Hf3TiN2 (space group Amm2) / PBEsol+DMFT / largest long-lived d-shell local moment in the paramagnetic state: 0.078 Bohr magnetons / largest equal-time local magnetic moment of any d shell: 1.505 Bohr magnetons / quasiparticle mass enhancement: 1.056
MnGe (space group P213), +2% biaxial strain in the (111) plane / PBEsol+DMFT / largest long-lived d-shell local moment in the paramagnetic state: 1.491 Bohr magnetons / largest equal-time local magnetic moment of any d shell: 2.402 Bohr magnetons / quasiparticle mass enhancement: 3.119
BaMgCo5P2 (space group P4/mmm) / PBEsol+DMFT / largest long-lived d-shell local moment in the paramagnetic state: 1.358 Bohr magnetons / largest equal-time local magnetic moment of any d shell: 1.730 Bohr magnetons / quasiparticle mass enhancement: 3.457
Ru5NiSi6 (space group C2/m, monoclinic), +1% uniaxial strain along [010] / PBEsol+DMFT / largest long-lived d-shell local moment in the paramagnetic state: 0.129 Bohr magnetons / largest equal-time local magnetic moment of any d shell: 1.405 Bohr magnetons / quasiparticle mass enhancement: 1.145
V2O3 (space group C2/m) / PBEsol+DMFT / largest long-lived d-shell local moment in the paramagnetic state: 1.353 Bohr magnetons / largest equal-time local magnetic moment of any d shell: 1.953 Bohr magnetons / quasiparticle mass enhancement: 3.757
Ti3SbO2 (space group P-3m1, trigonal), at 9 GPa / PBEsol+DMFT / largest long-lived d-shell local moment in the paramagnetic state: 0.276 Bohr magnetons / largest equal-time local magnetic moment of any d shell: 1.615 Bohr magnetons / quasiparticle mass enhancement: 1.337
PdCo2PtGe2 (space group Amm2, orthorhombic), at 4.5 GPa / PBEsol+DMFT / largest long-lived d-shell local moment in the paramagnetic state: 0.683 Bohr magnetons / largest equal-time local magnetic moment of any d shell: 1.519 Bohr magnetons / quasiparticle mass enhancement: 2.254
SrTi2HfO6 (space group P-6m2), on the lattice of SrAl2HfO6 / PBEsol+DMFT / largest long-lived d-shell local moment in the paramagnetic state: 0.967 Bohr magnetons / largest equal-time local magnetic moment of any d shell: 1.322 Bohr magnetons
BaAgNiAl5 (space group C2/c, monoclinic) / PBEsol+DMFT / largest long-lived d-shell local moment in the paramagnetic state: 0.024 Bohr magnetons / largest equal-time local magnetic moment of any d shell: 0.943 Bohr magnetons / quasiparticle mass enhancement: 1.035
ZrCo2As2 (space group P-3m1, trigonal) / PBEsol+DMFT / largest long-lived d-shell local moment in the paramagnetic state: 0.215 Bohr magnetons / largest equal-time local magnetic moment of any d shell: 1.416 Bohr magnetons / quasiparticle mass enhancement: 1.328
FeCoPt5 (space group R3m) / PBEsol+DMFT / largest long-lived d-shell local moment in the paramagnetic state: 2.688 Bohr magnetons / largest equal-time local magnetic moment of any d shell: 2.893 Bohr magnetons
BaMn3O4 (space group Cmmm, orthorhombic), on the lattice of BaCu3O4 / PBEsol+DMFT / largest long-lived d-shell local moment in the paramagnetic state: 4.716 Bohr magnetons / largest equal-time local magnetic moment of any d shell: 4.746 Bohr magnetons